ordered RhAsTe0.75S0.25 (#8); vdW-DF-cx (remark: doubtful: it includes the strain energy of another functional's geometry); formation energy: -0.5 eV per atom
ordered Cs0.25Rb0.5Na0.25F (#44); SG4 (remark: doubtful: it includes the strain energy of another functional's geometry); formation energy: -2.5 eV per atom
CaAu2Se2 (#164); MACE-MPA-0 (machine-learned potential); formation energy: -0.7 eV per atom
MgMn2Zn4O7 (#160); r2SCAN (remark: not the ground state); formation energy: -1.8 eV per atom
Na3BaCa2P2Sb (#38); PBEsol; formation energy: -0.8 eV per atom
La2PdGa (#123); r2SCAN; formation energy: -0.7 eV per atom
NbAuAl (#194); RPA@PBEsol (remark: doubtful: it includes the strain energy of another functional's geometry); formation energy: -0.3 eV per atom
LiFeBr4 (#65); PBEsol (remark: doubtful: it relaxed to a cell whose proportions differ from the given one's by over 8%); formation energy: -0.9 eV per atom
Al5N4P (#44); HSE06; formation energy: -1.2 eV per atom
CaAs2 (C2/m); rSCAN (remark: doubtful: it includes the strain energy of another functional's geometry); formation energy: -0.7 eV per atom
Co2ZnGe2 (#164); HSE06; formation energy: 0.1 eV per atom
In2Ga5P3Bi4 (#160); r2SCAN+D4+SOC (remark: doubtful: it includes the strain energy of another functional's geometry); formation energy: -0.1 eV per atom